First-principles data

- Mg5Pd4In4 in P-1, neutral Mg vacancy (site 1 of 2), 26-atom cell, from the pure elements: hybrid DFT (HSE06) (remark: doubtful: it includes the strain energy of another functional's geometry) E_f 1.61 eV
- BaBiO3 in P-1: DFT (LDA) DOS near E_F (about ±0.4 eV) 0.076 states/eV per atom